B2 ScZn in Pm-3m by rev-vdW-DF2 → closest Sc–Sc separation 3.327 Å, minimum Sc-Zn distance 2.881 Å, closest Zn–Zn separation 3.327 Å
ScZn2 in P63/mmc by rev-vdW-DF2 → closest Sc–Sc separation 3.163 Å, minimum Sc-Zn distance 3.003 Å, closest Zn–Zn separation 2.550 Å